Within r2SCAN+U, SrV2O5 (Pmmn, #59) is found to have a density of 4.19 g/cc and a formation energy ΔEcp relative to the most competing phases of -1 meV per atom.
Rb2AsCl5 (P2_1/c, #14) was studied in r2SCAN+rVV10, where its compression modulus equals 17 GPa.
Within HSE06, InSiS3 (P-31m, #162) is found to have an average volume per atom of 25.4 Å³ per atom.
Within r2SCAN, the (210) surface of ThMgC (P4/nmm) is found to have a work function Φ of 2.86 eV.
ZrCrMn (Pm, #6) was studied in r2SCAN, where its modulus of rigidity (G) equals 66 GPa and its Young's modulus E equals 158 GPa.
ZnBe2Te3 (Cc, #9) was studied in HSE06, where its average volume per atom equals 24.4 Å³ per atom.
Within r2SCAN, a (10-11)-oriented LiMgAlH6 surface (P321, #150) is found to have a surface formation energy of 0.63 J/m^2.
Within r2SCAN, MgCdZn2S4 (I-42m, #121) is found to have a total magnetic moment per atom of 0.00 μ_B/atom.